Calculated properties

Formula  Functional  Remark  Thermal conductivity (Allen-Feldman, 300 K) [W m⁻¹ K⁻¹]  Thermal diffusivity at 300 K [mm²/s]
amorphous In–W–O (33.4 at.% In, 4.1 at.% W and 62.5 at.% O)  r2SCAN+rVV10  a learned potential made the glass; this method failed its lab check; its conductivities tend to be low  0.762  0.311
amorphous As22Te66Se12  r2SCAN+rVV10  a learned potential made the glass; this method failed its lab check; its conductivities tend to be low  0.138  0.116
amorphous SiB1.067C4.6 (density 2.917 g/cm³)  r2SCAN+rVV10  a learned potential made the glass; this method failed its lab check; its conductivities tend to be low  1.50  0.671
amorphous Ga–In–Zn–Si–O (24.5 at.% Ga, 6 at.% In, 5.2 at.% Zn, 4.4 at.% Si and 59.8 at.% O)  r2SCAN+rVV10  a learned potential made the glass; this method failed its lab check; its conductivities tend to be low  0.756  0.308
amorphous AsSeS (atomic ratio As:Se:S = 28:21:51)  r2SCAN+rVV10  a learned potential made the glass; this method failed its lab check; its conductivities tend to be low  0.149  0.109
amorphous GeTeSe (atomic ratio Ge:Te:Se = 50:23:27)  r2SCAN+rVV10  a learned potential made the glass; this method failed its lab check; its conductivities tend to be low  0.195  0.136
amorphous Zn–Ge–Si–O (20 at.% Zn, 10.4 at.% Ge, 9.6 at.% Si and 60 at.% O)  r2SCAN+rVV10  a learned potential made the glass; this method failed its lab check; its conductivities tend to be low  0.666  0.282
amorphous Si77B12Zr11 oxide  r2SCAN+rVV10  a learned potential made the glass; this method failed its lab check; its conductivities tend to be low  0.819  0.474
amorphous GeSe (atomic ratio Ge:Se = 6:94)  r2SCAN+rVV10  a learned potential made the glass; this method failed its lab check; its conductivities tend to be low  0.126  0.101
amorphous Hf–Al–Zr–O–N (29.7 at.% Hf, 5.6 at.% Al, 1.9 at.% Zr, 45.9 at.% O and 17 at.% N)  r2SCAN+rVV10  a learned potential made the glass; this method failed its lab check; its conductivities tend to be low  0.817  0.327
amorphous SiAsTe (atomic ratio Si:As:Te = 36:24:40)  r2SCAN+rVV10  a learned potential made the glass; this method failed its lab check; its conductivities tend to be low  0.137  0.112
amorphous SiAsSbSe (atomic ratio Si:As:Sb:Se = 9:21:40:30)  r2SCAN+rVV10  a learned potential made the glass; this method failed its lab check; its conductivities tend to be low  0.145  0.110
amorphous Si oxynitride with 18% N  r2SCAN+rVV10  a learned potential made the glass; this method failed its lab check; its conductivities tend to be low  1.00  0.572
amorphous Zn35In26Si26Hf13 oxide  r2SCAN+rVV10  a learned potential made the glass; this method failed its lab check; its conductivities tend to be low  0.670  0.275
amorphous Al–Mg–Zr–O (26.9 at.% Al, 9 at.% Mg, 4.9 at.% Zr and 59.2 at.% O)  r2SCAN+rVV10  a learned potential made the glass; this method failed its lab check; its conductivities tend to be low  1.32  0.537
amorphous GeSiSe (atomic ratio Ge:Si:Se = 8:36:56)  r2SCAN+rVV10  a learned potential made the glass; this method failed its lab check; its conductivities tend to be low  0.175  0.138
amorphous Al–Si–Hf–Zr–O (24.3 at.% Al, 6 at.% Si, 3.7 at.% Hf, 3.4 at.% Zr and 62.6 at.% O)  r2SCAN+rVV10  a learned potential made the glass; this method failed its lab check; its conductivities tend to be low  1.09  0.460
amorphous Si–B–P–O (24.4 at.% Si, 8.3 at.% B, 1.7 at.% P and 65.6 at.% O)  r2SCAN+rVV10  a learned potential made the glass; the cells have voids; this method failed its lab check; its conductivities tend to be low  0.798  0.499
amorphous Ta–Hf–Zr–Nb–O (16.6 at.% Ta, 8.1 at.% Hf, 3 at.% Zr, 2.4 at.% Nb and 69.8 at.% O)  r2SCAN+rVV10  a learned potential made the glass; this method failed its lab check; its conductivities tend to be low  0.714  0.314
amorphous H32N31B22Si15 at 1.967 g/cm³  r2SCAN+rVV10  a learned potential made the glass; this method failed its lab check; its conductivities tend to be low  0.758  0.416
amorphous Si–P–Y–O (16.9 at.% Si, 8.6 at.% P, 7.6 at.% Y and 66.8 at.% O)  r2SCAN+rVV10  a learned potential made the glass; this method failed its lab check; its conductivities tend to be low  0.689  0.369
amorphous GeAsSe (atomic ratio Ge:As:Se = 44:24:32)  r2SCAN+rVV10  a learned potential made the glass; this method failed its lab check; its conductivities tend to be low  0.219  0.144
amorphous Si48Te52  r2SCAN+rVV10  a learned potential made the glass; this method failed its lab check; its conductivities tend to be low  0.142  0.123
amorphous Hf–Si–O–N (32.7 at.% Hf, 5.8 at.% Si, 30.8 at.% O and 30.8 at.% N)  r2SCAN+rVV10  a learned potential made the glass; this method failed its lab check; its conductivities tend to be low  0.761  0.316